DFT results

With HSE06 hybrid DFT, we obtain for RbTlLi2Cd2Te4 (space group C222, orthorhombic) a volume of 31.7 Å³ per atom. With GGA-PBEsol, we obtain for Au3Te6BrCl2 (space group P1, triclinic) a formation energy of -0.26 eV per atom. Calculations on WZ InAs with DFT-LDA yield a lowest optical phonon at the zone centre (negative if imaginary) of 39.70 cm⁻¹. Calculations on CuZnHgBSe4 (space group I-4) with rSCAN yield an electron effective mass of 0.09 electron masses. With GGA-PBEsol, we obtain for Mo2AuSe4 (space group Fd-3m, cubic) (remark: not the ground state) a magnetic moment of 0.47 μB per atom. With r2SCAN meta-GGA, we obtain for A15 Zr3Au (space group Pm-3n, cubic) (biaxially strained by -1.5% in the (111) plane) a lattice constant a of 5.486 Å, a density of 9.473 g/cm³, a mean distance to the nearest neighbour of 2.816 Å, a shortest distance from Au to its first shell of neighbours of 3.033 Å, a longest distance from Au to its first shell of neighbours of 3.100 Å and a strain normal to the (111) plane of 1.648 %. As measured, unstrained Zr3Au (A15, Pm-3n) has a = 5.482 Å. Calculations on ZrCoNiZn (space group F222, orthorhombic) with DFT-LDA yield a calculated band gap of 0.00 eV. Calculations on Sc4Sb2PS (space group P4/mmm, tetragonal) with GGA-PBEsol yield a density of states within about 0.2 eV of the Fermi level of 0.280 states/eV per atom, a shear modulus (Hill average) of 50.36 GPa, a Young's modulus (Hill average) of 126.1 GPa, an elastic constant C11 of 198.9 GPa, an elastic constant C12 of 26.68 GPa and an elastic constant C13 of 28.21 GPa. Calculations on Mo2C (space group Pbcn) with r2SCAN meta-GGA yield a volume of 12.4 Å³ per atom. Calculations on TaFeAgO6 (space group P312) (on the lattice of TaRuAgO6) with r2SCAN meta-GGA yield a calculated band gap of 0.00 eV. Calculations on BaSc2B2O7 (space group Cmcm, orthorhombic) with r2SCAN meta-GGA yield an electron effective mass of 1.07 electron masses. With r²SCAN+SOC, we obtain for Zr6SiP2 (space group P-62m, hexagonal) a volume of 19.1 Å³ per atom. With GGA-PBEsol, we obtain for SrAu3Ga (space group P4/nmm, tetragonal) a volume of 21.6 Å³ per atom. With GGA-PBEsol, we obtain for In7Pb5 (space group Pmm2, orthorhombic) ((001) biaxial strain, ε∥ = +2.25%, ε⊥ = 0) (remark: doubtful) an energy relative to the unstrained cell of 8.058 meV/atom. Calculations on TaPd6Al (space group P4/mmm) (+1% uniaxial strain along [001]) with r2SCAN meta-GGA yield a calculated band gap of 0.00 eV. Calculations on Zr4SnC2Se (space group P-6m2) with MACE-MPA-0 (machine-learned potential) yield a volume of 17.3 Å³ per atom. Calculations on Y4In2O (space group P2_1/m, monoclinic) with r2SCAN meta-GGA yield a shortest distance from Y to its first shell of neighbours of 2.205 Å and a longest distance from Y to its first shell of neighbours of 2.212 Å. Calculations on TiMnAu6 (space group C2/m, monoclinic) with r2SCAN meta-GGA yield a longitudinal speed of sound in a polycrystal of 3.585 km/s, a transverse speed of sound in a polycrystal of 1.558 km/s and an elastic Debye temperature of 203.9 K. With r²SCAN+rVV10, we obtain for Hf2Ni2AlAs (space group I-42d, tetragonal) (under uniaxial strain of +2% in the [001] direction) an energy relative to the unstrained cell of 4.217 meV/atom and a uniaxial stress, positive in tension of 4.025 GPa. With optB88-vdW, we obtain for Cu4AgGa (space group Cmmm, orthorhombic) a density of states within about 0.2 eV of the Fermi level of 0.293 states/eV per atom. Calculations on Rh7Ag (space group Fm-3m) with RPA@r²SCAN yield a formation energy of 0.15 eV per atom. With optB88-vdW, we obtain for RuPdNi2B2 (space group Fmm2, orthorhombic) a calculated band gap of 0.00 eV. Calculations on C12H12S4 (space group P2_1/c, monoclinic) (at p = 2 GPa) with TASK yield a hole mass (harmonic mean over directions) of 0.743 m_e. Calculations on Ga4N3P (space group Amm2, orthorhombic) with GFN1-xTB (tight binding) yield a bulk modulus of 82 GPa. With rev-vdW-DF2, we obtain for Cu2SnGeO6 (space group Pmm2, orthorhombic) (biaxially strained by -1.5% in the (001) plane) a volume of 12.1 Å³ per atom. Calculations on Fe3Co4Pd (space group Pm) with GGA-PBEsol yield a formation energy of 0.06 eV per atom. Calculations on TePCl (space group P3m1, trigonal) with MACE-MPA-0+D3(BJ) (machine-learned potential) yield a volume of 25.8 Å³ per atom. With HSE06 hybrid DFT, we obtain for Mg2PN3 (space group Cmc2_1, orthorhombic) (biaxially strained by +1.2% in the (100) plane) a longest distance from N to its first shell of neighbours of 1.695 Å and a strain normal to the (100) plane of -0.766 %. Calculations on Cs2PoI6 (space group Fm-3m, cubic) (biaxially strained by +4.5% in the (110) plane) with HSE12 yield a calculated band gap of 2.57 eV. Calculations on Mg2LaSbO6 (space group R3, rhombohedral) with GGA-PBEsol yield a bulk modulus of 121 GPa. With r2SCAN meta-GGA, we obtain for In3GaAs4 (space group R-3m, rhombohedral) a density of 6.739 g/cm³, a mean distance to the nearest neighbour of 2.780 Å, a lattice constant a of 3.959 Å, a lattice constant c of 38.87 Å and a mean distance from the As site to its 6 nearest neighbours of 2.803 Å. Calculations on CoRuNi2 (space group Pm, monoclinic) with PET-OMat-S (machine-learned potential) yield a transverse speed of sound in a polycrystal of 3.229 km/s and an elastic Debye temperature of 472.7 K.